{"compound": "Sc2Ir2O7", "space_group": "Fd-3m", "system": "Cr_Ir, site fraction 1/8", "method": "HSE06", "electronic density of states near the Fermi level (within about 0.4 eV) [states/eV per atom]": 0.066, "spin polarization P close to the Fermi level [%]": -95.46, "total spin moment m_s of the cell [μB]": 3, "maximum spin magnetic moment on a single atom [μB]": 2.572}
{"compound": "RuRh2Pt6", "space_group": "C2/m", "system": "(100) surface, 8.2 Å film", "method": "r²SCAN+SOC", "work function φ [eV]": 5.1}
{"compound": "Pd6NiCu", "space_group": "P4/mmm", "system": "neutral Ni_Pd (next to 2 Cu, 2 Ni and 8 Pd), relative to the pure elements, supercell of 32 atoms", "method": "MACE-MPA-0 (machine-learned potential)", "defect formation enthalpy ΔH_f [eV]": 0.2}
{"compound": "In2Ga6Se7S", "system": "Br_Se (site 1 of 7) in a sheet, site fraction 1/14", "method": "r2SCAN", "substitutional energy [eV]": 1.3}
{"compound": "Zr2Ta3C5", "space_group": "C2/m", "method": "r2SCAN", "electronic density of states near the Fermi level (within about 0.4 eV) [states/eV per atom]": 0.262}
{"compound": "Cd3HgO4", "space_group": "Pmmm", "method": "MACE-MPA-0 (machine-learned potential)", "remark": "doubtful: it includes the strain energy of another functional's geometry", "ΔH_f [eV atom⁻¹]": -0.9}
{"compound": "Sr2Ni2Sn2N", "space_group": "C2/m", "method": "PBEsol", "electronic density of states near the Fermi level (within about 0.2 eV) [states/eV per atom]": 0.519, "Voigt–Reuss–Hill shear modulus [GPa]": 27.41, "VRH Young's modulus [GPa]": 70.80, "Poisson's ratio (Voigt–Reuss–Hill average)": 0.292, "polycrystalline longitudinal sound velocity [km/s]": 3.872, "transverse wave speed c_T in a polycrystalline solid [km/s]": 2.100}
{"compound": "In3P2As", "space_group": "Cc", "system": "(010) surface, 6.3 Å film", "method": "PBEsol", "ionization potential [eV]": 5.1}
{"compound": "InGaB2As4", "space_group": "P1", "system": "(010) surface, 7.4 Å thick film", "method": "r2SCAN", "ionization potential [eV]": 5.2}
{"compound": "V4MnMo3", "space_group": "Im-3m", "method": "PBEsol", "ΔH_f [eV atom⁻¹]": -0.1}
{"compound": "Zr3RuAl3Ge2", "space_group": "P31m", "system": "Ga_Ge, site fraction 1/6", "method": "PBEsol", "electronic density of states near the Fermi level (within about 0.4 eV) [states/eV per atom]": 0.523}
{"compound": "W3MoMn8", "space_group": "P3m1", "system": "neutral W_Mn (site 4 of 4), simulation box of 36 atoms", "method": "BEEF-vdW", "electronic density of states near the Fermi level (within about 0.4 eV) [states/eV per atom]": 1.263}